With DFT-PBE, we obtain for Mg14ZnGa (Amm2) a lattice constant a of 10.06 Å, a lattice constant b of 6.352 Å and a lattice constant c of 10.93 Å.

With DFT-PBE, we obtain for Hf1 O8 Pb1 Si2 (Cmm2, No. 35) a lattice constant a of 6.492 Å, a lattice constant b of 6.452 Å, a lattice constant c of 6.107 Å, a density of 7.398 g/cm³, a mean distance to the nearest neighbour of 1.854 Å and a mean distance from Pb to its 6 nearest neighbours of 2.163 Å.

Calculations on wurtzite AlP(101̄0) surface (P6₃mc, No. 186) (13.5 Å film) with DFT (LDA) yield an electron affinity of 4.06 eV.

With DFT-PBEsol, we obtain for As2 Ga1 In2 Sb1(112̄0) surface (P3m1, No. 156) (6.5 Å film) an ionization energy of 4.84 eV.

Calculations on cubic CoGe(001) surface (9.3 Å film) with DFT (r2SCAN) yield a work function of 4.52 eV.

With DFT-PBE, we obtain for F3 Fe1 Na1(110) surface (Cmcm, No. 63) (12.1 Å film) an electron affinity of 3.68 eV.

Calculations on Pb5 S4 Se1(100) surface (I4/mmm, No. 139) (8.3 Å film) with PET-OMAD-S (machine-learned potential) yield a surface energy of 0.33 J/m2.

With DFT-PBEsol, we obtain for As1 Fe2 La1 N1 (Cmcm, No. 63) a formation energy of -0.83 eV/atom.

With SevenNet-0 (machine-learned potential), we obtain for N3 Nb1 Zr2(101̄0) surface (P3̄m1, No. 164) (8.3 Å film) a surface energy of 1.89 J/m2.

With PBE+D3(BJ), we obtain for a sheet of Se4 Ti1 Zr1 (P2/m, No. 10) (2 layers) a work function of 5.33 eV.

Calculations on wurtzite ZnSe(101̄0) surface (3.4 Å film) with DFT-PBEsol yield a surface energy of 0.31 J/m2. Experimentally, ZnSe (F-43m) has a surface energy of 0.6 J/m² ((110) face, fracture energy, fracture experiments).

Calculations on a neutral missing scandium atom (site 2 of 2) in Nb1 O8 Sc2 Ta1 (P2, No. 3) (24-atom cell) with optB88-vdW yield a net spin moment of the cell of 3 μB and a largest spin moment on one atom of 0.899 μB.

Calculations on C1 Ge2 Si3(100) surface (I4̄m2, No. 119) (3.6 Å film) with DFT-PBE yield an electron affinity of 4.08 eV.

Calculations on the (11-20) surface of TiMoC2 (R-3m) (4.5 Å film) with DFT (LDA) yield a work function of 4.53 eV.

With PBEsol+D3, we obtain for the (001) surface of Ca3NAs (Pnma) (6.6 Å film) an electron affinity of 0.41 eV.

With PW91, we obtain for substitutional chlorine on the selenium site in Mg1 Pb1 S1 Se1 (R3m, No. 160) (25% Cl) (remark: doubtful) a net spin moment of the cell of 0.234 μB and a largest spin moment on one atom of 0.020 μB.

With PET-OMat-S (machine-learned potential), we obtain for a neutral Te vacancy in TaWS3Te (P3m1) (24-atom cell, from the pure elements) (remark: doubtful: it includes the strain energy of another functional's geometry) a formation energy of 2.11 eV.

Calculations on NiPt2Fe3 (C2/m) with DFT-PBE yield a net magnetic moment of 1.62 μB/atom.

Calculations on NbVO4 (I41md) with DFT-PBEsol yield a net magnetic moment of 0.33 μB/atom.

With DFT-PBE, we obtain for substitutional indium on the germanium site in Ge1 Mg1 N2 (P3m1, No. 156) (1 in 9) a lattice constant a of 3.260 Å, a lattice constant c of 5.454 Å, a mean distance from the doped site to its nearest neighbour of 2.064 Å and a change in volume per atom of 1.653 %.

With PBE+D3(BJ), we obtain for Ta2NiSe5 (Cmcm) a volume of 21.2 Å³/atom.

Calculations on Nb1 Pb2 (P6₂22, No. 180) with optB88-vdW yield a density of states within about 0.4 eV of the Fermi level of 0.568 states/eV per atom.

Calculations on Cd3 Hg2 S4 Se1(112̄0) surface (R3m, No. 160) (8.5 Å film) with DFT-PBE yield an ionization energy of 5.78 eV.

With DFT (r2SCAN), we obtain for B3 N2 P1(112̄0) surface (P3m1, No. 156) (5.5 Å film) an ionization energy of 5.39 eV.